DFT results

Calculations on O-site C with added H close to the a-SiO2/a-InGaZnO4 interface (1.7 Å into the amorphous InGaZnO4 from interface 1) with r²SCAN (remark: one site in one model; includes a wider rearrangement of the stack; an unsure charge correction; its depth differs with its charge; the passivant doesn't stay bonded at the defect; a nearby site is lower; a lower state of another sort isn't counted; not checked against measurements) yield a binding energy (positive if bound) relative to interstitial H 6.0 Å into the amorphous InGaZnO4, Fermi level at the VBM of amorphous InGaZnO4 of -0.26 eV, a binding energy (positive if bound) relative to interstitial H 6.0 Å into the amorphous InGaZnO4, Fermi level at mid-gap of amorphous InGaZnO4 of -0.26 eV and a binding energy (positive if bound) relative to interstitial H 6.0 Å into the amorphous InGaZnO4, Fermi level at the CBM of amorphous InGaZnO4 of -0.26 eV.